Calculated properties

| Compound | Case | Functional | Remark | Result |
|---|---|---|---|---|
| OH-terminated α-Al$_{2}$O$_{3}$(0001) with a bridging OH density of 15.3 nm⁻² | ordered monolayer of the silanetriol C4H12O3Si (O-H* + R-Si(OH)3 → O-Si(OH)2R* + H2O, R = butyl) | r2SCAN+rVV10 on rev-vdW-DF2 geometries | not checked against measurements; the silanes aren't cross-linked; a small difference, which magnifies errors | differential reaction energy per molecule from 3.41 to 5.11 molecules/nm² (negative = favorable) 0.6 eV |
| bare monoclinic HfO2(001) | ordered monolayer of the phosphonic acid C8H19O3P (R-PO(OH)2 → RPO3H* + H*, R = octyl, H* on a surface anion) | r2SCAN+rVV10 on rev-vdW-DF2 geometries | not checked against measurements; a small difference, which magnifies errors; at one density or more, protons moved, so the layer isn't quite the equation's product; at one density or more, includes a rearrangement of the surface | differential reaction energy per molecule from 2.53 to 3.79 molecules/nm² (negative = favorable) -3.6 eV |
| bare TiN(100) | inhibitor layer of imidazole (bound by imidazole → C3H3N2* + ½ H2), 1.78 nm² cell | optB88-vdW//r2SCAN+rVV10 | r2SCAN+rVV10 missed its lab check on layers' densities and losses | ΔE per molecule added, θ = 3.9 → 4.5 nm⁻² -0.20 eV |
| Mo(110) (clean surface) | ordered monolayer of the carboxylic acid C13H23F3O2 (R-COOH → RCOO* + ½ H2, R = 12,12,12-trifluorododecyl) | rev-vdW-DF2 | not checked against measurements; a small difference, which magnifies errors; at one density or more, a carboxylate has bent over, and binds through its carbon too | differential reaction energy per molecule from 3.58 to 4.09 molecules/nm² (negative = favorable) -2.7 eV; differential reaction energy per molecule from 4.09 to 4.77 molecules/nm² (negative = favorable) -2.9 eV |